Relaxed structures from a DFT study of interstitial N at the metastable form of the coincidence interface of NiAl(110) with N-terminated wurtzite AlN(000-1)

They can include metastable forms and reference structures, such as a clean host or a free molecule. Learned potentials proposed many of the starting structures, and made any amorphous part.

A slab (Al98N45Ni54, net moment 6.8 μB), relaxed in r2SCAN with the first 38 atoms held:
197
Lattice="0 8.0993 0 -11.4542 0 0 0 0 35.63" pbc="T T F"
N -9.821 0.411 13.834
N -4.625 1.876 13.835
N -7.736 2.589 13.781
N -10.871 3.323 13.76
N -2.55 4.084 13.802
N -5.661 4.83 13.828
N -8.753 5.549 13.825
N -0.423 6.28 13.809
N -3.589 7.029 13.772
N -6.723 7.764 13.758
N -1.492 1.144 13.863
Al -2.197 5.852 14.303
Al -3.248 0.661 14.429
Al -6.376 1.395 14.372
Al -9.485 2.189 14.405
Al -10.5 5.042 14.375
Al -5.342 6.616 14.374
Al -1.157 2.929 14.454
Al -4.289 3.638 14.496
Al -7.391 4.315 14.469
Al -8.442 7.317 14.474
Al -0.1 8.026 14.504
Ni -9.312 3.598 16.742
Ni -6.408 7.71 16.663
Ni -3.569 7.716 16.778
Al -7.868 1.613 16.922
Al -4.984 1.639 16.898
Al -2.144 1.629 16.937
Ni -6.478 3.649 16.888
Ni -0.73 3.635 16.87
Ni -3.63 3.664 16.94
Ni -9.245 7.667 16.92
Al -10.753 1.602 16.951
Al -10.72 5.675 17.004
Al -7.865 5.667 16.959
Al -5.024 5.658 16.972
Al -2.141 5.668 17.018
Ni -0.677 7.699 16.954
N -6.366 1.45 6.546
N -4.283 3.671 6.541
N -10.532 5.139 6.515
N -0.119 8.079 6.5
N -3.243 0.728 6.624
N -9.49 2.199 6.629
N -1.164 2.924 6.631
N -7.407 4.399 6.618
N -2.197 5.879 6.639
N -5.324 6.611 6.551
N -8.446 7.353 6.626
Al -9.891 0.412 6.948
Al -1.443 1.11 6.947
Al -4.662 1.942 6.921
Al -5.611 4.865 6.919
Al -0.391 6.337 6.904
Al -6.646 7.802 6.928
Al -7.696 2.593 6.961
Al -10.859 3.439 6.965
Al -2.587 4.093 6.974
Al -8.842 5.564 6.952
Al -3.63 7.045 6.976
N -9.813 0.405 8.892
N -1.506 1.153 8.892
N -4.601 1.864 8.894
N -7.754 2.628 8.901
N -10.869 3.333 8.909
N -2.522 4.093 8.911
N -5.671 4.809 8.892
N -8.77 5.562 8.895
N -0.459 6.295 8.902
N -3.558 7.034 8.92
N -6.716 7.764 8.903
Al -3.238 0.702 9.441
Al -6.358 1.428 9.38
Al -9.488 2.158 9.433
Al -1.162 2.898 9.439
Al -4.287 3.633 9.395
Al -7.402 4.382 9.434
Al -10.53 5.114 9.389
Al -2.183 5.85 9.442
Al -5.333 6.575 9.38
Al -8.447 7.32 9.43
Al -0.121 8.058 9.394
N -6.363 1.452 11.326
N -9.49 2.177 11.346
N -4.291 3.659 11.337
N -10.521 5.129 11.338
N -5.331 6.599 11.326
N -8.465 7.338 11.348
N -0.123 8.087 11.344
N -3.239 0.723 11.365
N -1.17 2.917 11.353
N -7.407 4.394 11.354
N -2.197 5.866 11.37
Al -6.712 7.788 11.837
Al -9.833 0.425 11.903
Al -1.493 1.164 11.92
Al -4.625 1.907 11.886
Al -7.742 2.629 11.862
Al -10.872 3.365 11.855
Al -2.551 4.099 11.882
Al -5.661 4.844 11.888
Al -8.776 5.579 11.894
Al -0.437 6.321 11.871
Al -3.59 7.057 11.851
Al -10.716 3.633 18.897
Al -7.888 3.632 18.895
Al -5.025 3.645 18.934
Al -2.142 3.646 18.931
Al -10.715 7.691 18.935
Al -7.831 7.693 18.887
Al -5.023 7.705 18.851
Al -2.17 7.702 18.907
Ni -9.285 1.59 18.954
Ni -6.434 1.637 18.952
Ni -3.597 1.64 18.979
Ni -0.717 1.613 18.977
Ni -9.269 5.666 18.99
Ni -6.447 5.652 18.997
Ni -3.608 5.676 18.969
Ni -0.698 5.672 18.971
Ni -9.296 3.642 20.948
Ni -6.435 7.695 20.923
Ni -3.599 7.7 20.922
Ni -0.711 7.696 20.945
Al -10.724 1.622 20.97
Al -7.867 1.618 20.969
Al -5.019 1.621 20.974
Al -2.146 1.622 20.974
Ni -6.451 3.644 20.973
Ni -3.582 3.646 20.98
Ni -0.7 3.643 20.951
Al -10.727 5.664 20.978
Al -7.868 5.668 20.988
Al -5.013 5.672 20.983
Al -2.145 5.671 20.967
Ni -9.281 7.693 20.952
Ni -9.294 1.607 22.99
Ni -6.449 1.638 22.992
Ni -3.589 1.628 22.985
Ni -0.696 1.603 22.99
Al -10.725 3.644 23.017
Al -7.901 3.643 23.01
Al -5.015 3.645 23
Al -2.112 3.644 22.992
Ni -9.298 5.688 22.993
Ni -6.448 5.65 22.996
Ni -3.575 5.657 22.984
Ni -0.707 5.687 22.992
Al -10.717 7.695 22.972
Al -7.846 7.697 22.989
Al -5.027 7.695 22.986
Al -2.165 7.695 22.955
Al -10.709 1.618 25.01
Al -7.871 1.622 25.02
Al -5.034 1.624 25.011
Al -2.141 1.621 24.971
Ni -3.542 3.64 25.001
Ni -6.483 3.651 25.027
Al -10.734 5.663 24.992
Al -7.876 5.667 25.017
Al -5.004 5.673 24.986
Al -2.14 5.666 24.996
Ni -9.26 7.684 25.01
Ni -3.599 7.704 24.999
Ni -0.718 7.697 24.96
Ni -9.307 3.639 25.148
Ni -0.685 3.635 25.112
Ni -6.462 7.697 25.095
Al -4.978 3.642 26.949
Al -10.767 7.704 26.948
Ni -9.271 1.545 26.996
Ni -3.549 1.622 26.954
Ni -0.731 1.576 26.961
Ni -6.479 1.666 27.034
Ni -9.359 5.715 26.961
Ni -6.388 5.653 26.959
Ni -3.576 5.681 26.986
Ni -0.701 5.701 26.999
Al -2.147 7.687 26.979
Al -2.115 3.654 27.102
Al -5.035 7.722 27.087
Al -10.74 3.607 27.201
Al -7.912 3.672 27.199
Al -7.822 7.68 27.238
Ni -7.849 5.686 28.823
Ni -6.226 3.715 28.874
Ni -3.62 3.674 28.915
Ni -9.568 7.568 28.877
Ni -3.523 7.705 28.902
Ni -0.728 7.698 28.93
Al -4.974 1.627 29.029
Al -2.187 1.619 29.07
Al -10.722 1.711 29.078
N -10.668 3.557 29.124
Al -10.627 5.411 29.108
Al -2.178 5.685 29.065
Al -5.046 5.753 29.07

A slab (Al98N44Ni54, net moment 6.8 μB), relaxed in r2SCAN with the first 38 atoms held:
196
Lattice="0 8.0993 0 -11.4542 0 0 0 0 35.63" pbc="T T F"
N -9.821 0.411 13.834
N -4.625 1.876 13.835
N -7.736 2.589 13.781
N -10.871 3.323 13.76
N -2.55 4.084 13.802
N -5.661 4.83 13.828
N -8.753 5.549 13.825
N -0.423 6.28 13.809
N -3.589 7.029 13.772
N -6.723 7.764 13.758
N -1.492 1.144 13.863
Al -2.197 5.852 14.303
Al -3.248 0.661 14.429
Al -6.376 1.395 14.372
Al -9.485 2.189 14.405
Al -10.5 5.042 14.375
Al -5.342 6.616 14.374
Al -1.157 2.929 14.454
Al -4.289 3.638 14.496
Al -7.391 4.315 14.469
Al -8.442 7.317 14.474
Al -0.1 8.026 14.504
Ni -9.312 3.598 16.742
Ni -6.408 7.71 16.663
Ni -3.569 7.716 16.778
Al -7.868 1.613 16.922
Al -4.984 1.639 16.898
Al -2.144 1.629 16.937
Ni -6.478 3.649 16.888
Ni -0.73 3.635 16.87
Ni -3.63 3.664 16.94
Ni -9.245 7.667 16.92
Al -10.753 1.602 16.951
Al -10.72 5.675 17.004
Al -7.865 5.667 16.959
Al -5.024 5.658 16.972
Al -2.141 5.668 17.018
Ni -0.677 7.699 16.954
N -6.366 1.45 6.546
N -4.283 3.671 6.54
N -10.532 5.139 6.515
N -0.119 8.079 6.5
N -3.243 0.728 6.624
N -9.49 2.199 6.629
N -1.164 2.924 6.631
N -7.407 4.399 6.618
N -2.197 5.879 6.639
N -5.324 6.611 6.553
N -8.446 7.353 6.626
Al -9.89 0.412 6.948
Al -1.443 1.11 6.947
Al -4.662 1.942 6.92
Al -5.611 4.864 6.918
Al -0.391 6.337 6.904
Al -6.646 7.802 6.928
Al -7.696 2.594 6.961
Al -10.859 3.439 6.965
Al -2.588 4.093 6.973
Al -8.841 5.564 6.952
Al -3.629 7.045 6.977
N -9.813 0.405 8.892
N -1.506 1.153 8.892
N -4.601 1.864 8.894
N -7.754 2.627 8.901
N -10.869 3.333 8.909
N -2.522 4.093 8.911
N -5.671 4.809 8.891
N -8.769 5.562 8.895
N -0.459 6.295 8.902
N -3.558 7.034 8.92
N -6.716 7.764 8.903
Al -3.238 0.702 9.441
Al -6.358 1.428 9.38
Al -9.488 2.158 9.433
Al -1.162 2.898 9.439
Al -4.287 3.632 9.395
Al -7.402 4.382 9.434
Al -10.53 5.114 9.389
Al -2.183 5.85 9.441
Al -5.333 6.575 9.38
Al -8.447 7.32 9.43
Al -0.121 8.058 9.394
N -6.363 1.452 11.326
N -9.49 2.177 11.346
N -4.291 3.659 11.337
N -10.521 5.129 11.338
N -5.331 6.599 11.326
N -8.465 7.338 11.348
N -0.123 8.086 11.344
N -3.239 0.723 11.365
N -1.17 2.917 11.353
N -7.407 4.394 11.354
N -2.197 5.866 11.37
Al -6.712 7.788 11.837
Al -9.833 0.425 11.903
Al -1.493 1.164 11.92
Al -4.625 1.906 11.886
Al -7.742 2.629 11.862
Al -10.872 3.365 11.854
Al -2.551 4.099 11.883
Al -5.661 4.844 11.888
Al -8.776 5.579 11.894
Al -0.437 6.321 11.871
Al -3.59 7.057 11.851
Al -10.716 3.632 18.896
Al -7.887 3.631 18.894
Al -5.026 3.644 18.934
Al -2.143 3.645 18.93
Al -10.715 7.69 18.936
Al -7.832 7.692 18.888
Al -5.023 7.704 18.852
Al -2.17 7.701 18.909
Ni -9.284 1.59 18.955
Ni -6.434 1.635 18.953
Ni -3.597 1.638 18.979
Ni -0.717 1.614 18.978
Ni -9.268 5.664 18.99
Ni -6.448 5.651 18.997
Ni -3.607 5.676 18.969
Ni -0.698 5.67 18.97
Ni -9.294 3.64 20.946
Ni -6.435 7.694 20.926
Ni -3.598 7.7 20.925
Ni -0.711 7.696 20.948
Al -10.723 1.619 20.968
Al -7.865 1.616 20.971
Al -5.02 1.62 20.976
Al -2.147 1.621 20.974
Ni -6.45 3.643 20.973
Ni -3.584 3.645 20.977
Ni -0.7 3.642 20.951
Al -10.727 5.664 20.974
Al -7.866 5.667 20.988
Al -5.013 5.672 20.982
Al -2.147 5.671 20.966
Ni -9.28 7.691 20.956
Ni -9.294 1.614 22.991
Ni -6.451 1.635 23.001
Ni -3.588 1.626 22.986
Ni -0.694 1.608 22.988
Al -10.725 3.643 23.009
Al -7.894 3.642 23.006
Al -5.015 3.644 23
Al -2.121 3.643 22.986
Ni -9.299 5.679 22.988
Ni -6.447 5.651 22.997
Ni -3.576 5.661 22.985
Ni -0.707 5.68 22.985
Al -10.716 7.694 22.975
Al -7.851 7.696 22.995
Al -5.026 7.695 22.987
Al -2.161 7.695 22.96
Al -10.706 1.621 25.019
Al -7.878 1.62 25.035
Al -5.03 1.623 25.012
Al -2.14 1.618 24.973
Ni -6.479 3.65 25.029
Ni -3.547 3.638 25.003
Al -10.736 5.662 24.995
Al -7.877 5.67 25.016
Al -5.001 5.671 24.989
Al -2.14 5.668 24.993
Ni -9.271 7.689 25.024
Ni -3.597 7.703 25.005
Ni -0.708 7.699 24.96
Ni -9.297 3.642 25.11
Ni -0.699 3.635 25.072
Ni -6.456 7.697 25.089
Ni -3.55 1.624 26.963
Ni -0.731 1.616 26.972
Ni -6.464 1.666 27.033
Al -4.98 3.642 26.957
Ni -6.39 5.649 26.958
Ni -9.352 5.672 26.978
Ni -3.569 5.674 26.996
Ni -0.717 5.662 27.007
Al -10.764 7.692 26.963
Al -2.14 7.689 26.972
Ni -9.278 1.603 27.059
Al -10.735 3.625 27.15
Al -2.112 3.648 27.11
Al -5.033 7.717 27.093
Al -7.913 3.666 27.208
Al -7.823 7.679 27.186
Ni -7.847 5.661 28.834
Ni -6.229 3.701 28.885
Ni -3.625 3.67 28.923
Ni -9.449 7.647 28.879
Ni -3.515 7.7 28.904
Ni -0.798 7.671 28.939
Al -10.786 1.486 28.979
Al -4.964 1.62 29.04
Al -10.712 5.74 29.015
Al -2.175 1.639 29.086
Al -5.059 5.749 29.072
Al -2.184 5.652 29.092

A slab (Al98N45Ni54, net moment 6.8 μB), relaxed in r2SCAN with the first 38 atoms held:
197
Lattice="0 8.0993 0 -11.4542 0 0 0 0 35.63" pbc="T T F"
N -9.821 0.411 13.834
N -4.625 1.876 13.835
N -7.736 2.589 13.781
N -10.871 3.323 13.76
N -2.55 4.084 13.802
N -5.661 4.83 13.828
N -8.753 5.549 13.825
N -0.423 6.28 13.809
N -3.589 7.029 13.772
N -6.723 7.764 13.758
N -1.492 1.144 13.863
Al -2.197 5.852 14.303
Al -3.248 0.661 14.429
Al -6.376 1.395 14.372
Al -9.485 2.189 14.405
Al -10.5 5.042 14.375
Al -5.342 6.616 14.374
Al -1.157 2.929 14.454
Al -4.289 3.638 14.496
Al -7.391 4.315 14.469
Al -8.442 7.317 14.474
Al -0.1 8.026 14.504
Ni -9.312 3.598 16.742
Ni -6.408 7.71 16.663
Ni -3.569 7.716 16.778
Al -7.868 1.613 16.922
Al -4.984 1.639 16.898
Al -2.144 1.629 16.937
Ni -6.478 3.649 16.888
Ni -0.73 3.635 16.87
Ni -3.63 3.664 16.94
Ni -9.245 7.667 16.92
Al -10.753 1.602 16.951
Al -10.72 5.675 17.004
Al -7.865 5.667 16.959
Al -5.024 5.658 16.972
Al -2.141 5.668 17.018
Ni -0.677 7.699 16.954
N -6.367 1.45 6.546
N -4.283 3.671 6.541
N -10.532 5.139 6.515
N -0.119 8.079 6.5
N -3.243 0.728 6.624
N -9.49 2.199 6.629
N -1.165 2.924 6.631
N -7.407 4.399 6.619
N -2.197 5.879 6.639
N -5.324 6.611 6.552
N -8.447 7.353 6.625
Al -9.89 0.412 6.948
Al -1.443 1.11 6.947
Al -4.662 1.942 6.921
Al -5.611 4.864 6.919
Al -0.391 6.337 6.904
Al -6.647 7.802 6.928
Al -7.696 2.593 6.962
Al -10.859 3.439 6.965
Al -2.588 4.093 6.974
Al -8.841 5.564 6.952
Al -3.629 7.045 6.976
N -9.813 0.405 8.892
N -1.506 1.153 8.892
N -4.601 1.864 8.894
N -7.755 2.628 8.901
N -10.869 3.333 8.91
N -2.522 4.093 8.911
N -5.671 4.809 8.892
N -8.77 5.562 8.895
N -0.459 6.295 8.902
N -3.558 7.034 8.92
N -6.716 7.764 8.903
Al -3.238 0.702 9.441
Al -6.358 1.427 9.38
Al -9.488 2.158 9.433
Al -1.162 2.898 9.439
Al -4.287 3.632 9.395
Al -7.402 4.382 9.434
Al -10.53 5.114 9.389
Al -2.183 5.85 9.442
Al -5.333 6.575 9.38
Al -8.447 7.32 9.43
Al -0.121 8.058 9.394
N -6.363 1.452 11.326
N -9.49 2.177 11.346
N -4.291 3.659 11.337
N -10.521 5.129 11.338
N -5.331 6.599 11.326
N -8.465 7.338 11.348
N -0.123 8.087 11.344
N -3.239 0.723 11.365
N -1.17 2.917 11.353
N -7.407 4.394 11.354
N -2.197 5.866 11.37
Al -6.712 7.788 11.837
Al -9.833 0.425 11.903
Al -1.493 1.164 11.92
Al -4.625 1.907 11.886
Al -7.742 2.629 11.862
Al -10.872 3.365 11.854
Al -2.551 4.099 11.882
Al -5.661 4.844 11.888
Al -8.776 5.579 11.894
Al -0.437 6.321 11.871
Al -3.59 7.057 11.851
Al -10.716 3.633 18.892
Al -7.886 3.631 18.889
Al -5.026 3.644 18.929
Al -2.144 3.646 18.927
Al -10.716 7.691 18.94
Al -7.832 7.693 18.891
Al -5.023 7.704 18.854
Al -2.169 7.702 18.912
Ni -9.284 1.591 18.955
Ni -6.434 1.633 18.956
Ni -3.598 1.638 18.979
Ni -0.718 1.614 18.977
Ni -9.267 5.666 18.99
Ni -6.447 5.652 18.993
Ni -3.607 5.677 18.971
Ni -0.699 5.672 18.975
Ni -9.289 3.641 20.931
Ni -0.701 3.643 20.937
Ni -6.435 7.692 20.932
Ni -3.599 7.699 20.933
Al -10.721 1.618 20.966
Al -7.863 1.616 20.974
Al -5.02 1.618 20.976
Al -2.151 1.62 20.972
Ni -6.449 3.642 20.959
Ni -3.589 3.646 20.97
Al -10.726 5.667 20.976
Al -7.865 5.669 20.988
Al -5.011 5.673 20.981
Al -2.151 5.672 20.973
Ni -9.278 7.692 20.964
Ni -0.711 7.696 20.961
Ni -9.289 1.61 22.995
Ni -6.441 1.638 23.004
Ni -3.597 1.623 22.986
Ni -0.701 1.613 22.971
Al -10.719 3.644 22.979
Al -7.878 3.644 22.992
Al -5.022 3.647 22.997
Al -2.134 3.645 22.974
Ni -9.293 5.677 22.993
Ni -6.436 5.662 22.987
Ni -3.587 5.663 23
Ni -0.71 5.677 22.987
Al -10.717 7.694 22.986
Al -7.851 7.697 23.008
Al -5.028 7.696 23.002
Al -2.159 7.694 22.978
Al -10.717 1.619 24.997
Al -7.864 1.618 25.022
Al -5.031 1.618 25.034
Al -2.145 1.619 24.957
Ni -6.474 3.643 25.046
Ni -3.578 3.643 24.995
Ni -0.689 3.642 25.007
Al -10.74 5.67 24.992
Al -7.856 5.673 24.997
Al -5.018 5.676 25.02
Al -2.145 5.673 25
Ni -3.604 7.699 25.029
Ni -0.692 7.698 24.996
Ni -9.285 3.643 25.057
Ni -9.279 7.689 25.062
Ni -6.462 7.709 25.116
Ni -0.729 1.625 26.939
Ni -9.311 5.697 26.922
Ni -9.3 1.602 26.983
Ni -3.527 1.606 26.974
Al -4.984 3.638 26.993
Al -2.143 3.656 26.982
Ni -6.443 5.658 26.975
Ni -3.585 5.692 27.044
Ni -0.702 5.671 27.016
Al -2.117 7.69 26.966
Ni -6.482 1.637 27.072
Al -10.689 3.645 27.091
Al -10.694 7.701 27.087
Al -5.055 7.706 27.122
Al -7.919 3.625 27.197
Al -7.889 7.674 27.231
Ni -3.516 3.666 28.911
Ni -0.788 3.664 28.901
Ni -7.996 5.426 28.913
Ni -3.446 7.723 28.904
Ni -0.774 7.695 28.903
Al -10.823 1.624 28.953
Al -4.921 1.593 29.024
Ni -6.228 3.623 28.952
Al -10.617 5.672 28.999
Al -2.123 1.642 29.163
Al -2.096 5.68 29.177
Al -4.898 5.817 29.182
N -6.507 5.179 29.802
